crystal & space group & functional & formation energy from the elements [eV atom⁻¹] \\
\hline
NiZn2 & Immm & r2SCAN & -0.17 \\